- CdHg2S2Se in Cmc21, No. 36: B3LYP computed electronic band gap 1.10 eV
- YP in Fm-3m: AM05 computed electronic band gap 0.00 eV [lab value: band gap 1.0 eV]
- C5H5NS3 in P-1, No. 2: r2SCAN+D3(BJ) computed electronic band gap 1.94 eV
- F8InNb in Amm2, No. 38: rev-vdW-DF2 computed electronic band gap 3.65 eV
- layered LiNbO2, under uniaxial strain of -1.5% in the [1-100] direction: B3PW91 computed electronic band gap 2.76 eV
- BaCaMg4P4 in Cmmm, No. 65: HSE06 computed electronic band gap 1.22 eV
- delta-Al3Ni2 in P-3m1, No. 164, shear strain of +2.25% between the [1-100] and [0001] directions: HSE12 computed electronic band gap 0.00 eV
- SrSb2 in P21/m: PBEsol computed electronic band gap 0.00 eV